DFT results

PBEsol run on Mg2GeTiO6 (space group P4/mmm), in the unit cell of Mg2ZrTiO6 finished: mean nearest-neighbor separation = 2.087 Å, average Ge-site bond length (6 nearest neighbors) = 1.947 Å
PBEsol run on YSc2Al2N5 (space group R3m), -3% biaxial strain in the (0001) plane finished: average volume per atom = 10.1 Å³ per atom
GW (G0W0@PBEsol) run on ZrSiC2 (space group R3m) finished: calculated bandgap = 1.39 eV
vdW-DF2 run on Sb2S2Te (space group I4_1md) finished: hole eff. mass (directional harmonic avg.) = 0.581 m0
PBE+D3(BJ) run on In4TeSeS2 (space group P3m1), biaxially strained by +1% in the (0001) plane finished: a-axis lattice constant = 4.074 Å, c-axis length = 32.96 Å, volumetric mass density = 5.118 g/cm3, mean nearest-neighbor separation = 2.658 Å, shortest In nearest-neighbour distance = 2.577 Å, longest center-to-vertex distance in the In coordination polyhedron = 2.809 Å
PBE+D3(BJ) run on TiW2MoS8 (space group P3m1), uniaxially strained by -1.5% along [11-20] (remark: doubtful: the average over energy may be far from the value at the Fermi level itself, and can even change the other way) finished: mean density of states in a window of roughly ±0.4 eV centred on E_F = 0.135 states/eV per atom
rev-vdW-DF2 run on Ge4SSe2Te (space group Pm) finished: ΔE_f = -0.22 eV atom⁻¹
rVV10 run on SnF2Br2 (space group Cmmm), biaxially strained by +2.4% in the (010) plane finished: electron band mass = 0.33 m0
AM05 run on SnGeO4 (space group P-42_1m) finished: electron band mass = 0.15 m0
PBE run on MgBi2SnO6 (space group Cm), at 5 GPa finished: calculated minimum direct band gap = 3.036 eV
LDA run on CuBiSbCl (space group P3m1), at a pressure of 0.5 GPa (remark: doubtful) finished: hole eff. mass (directional harmonic avg.) = 0.191 m0
PBEsol run on MgZnO2 (space group P-6m2) finished: ΔE_f = -2.10 eV atom⁻¹